Computed values

## nickel monoaluminide (NiAl) (Pm$\bar{3}$m), vacancy-mediated migration of Cu, on Ni's site, paired with a vacancy of Ni, rich limits set by the pure elements or spontaneous vacancies, ignoring other compounds
RPBE on r2SCAN geometries results
remark: the same calculation in r2SCAN missed its lab check; an upper bound; diffusion in real samples may be far faster
activation energy of diffusion with equilibrium vacancies, Ni-rich: 3.46 eV
activation energy of diffusion with equilibrium vacancies, Al-rich: 2.42 eV

## RuAl (Pm-3m), Sn migration by the vacancy mechanism, on Ru's site, paired with a vacancy of Ru, rich limits set by the pure elements or spontaneous vacancies, ignoring other compounds
r2SCAN meta-GGA results
remark: this method missed its lab check; may not be converged with the cell's size; an upper bound; diffusion in real samples may be far faster
activation energy of diffusion with equilibrium vacancies, Ru-rich: 3.96 eV
activation energy of diffusion with equilibrium vacancies, Al-rich: 2.54 eV